{"compound": "low-density a-InGaZnO4 model with ρ = 5.53 g·cm⁻³", "system": "O atom (neighbours Ga at 1.85 Å (which has 4 O), In at 2.11 Å (4 O), In at 2.12 Å (5 O); 3.86 Å from the defect) at an O vacancy holding one H (charge +1; as H on metal; the missing O was bonded to 2 In and 1 Ga; nearest metals In at 2.0 Å, In at 2.2 Å, Ga at 2.9 Å, Ga at 3.1 Å and Zn at 3.2 Å)", "method": "HSE06 on r2SCAN geometries", "remark": "such values missed their lab check; a learned potential made the glass", "¹⁷O quadrupole coupling constant (C_Q) [MHz]": 4.42, "EFG asymmetry parameter η": 0.41}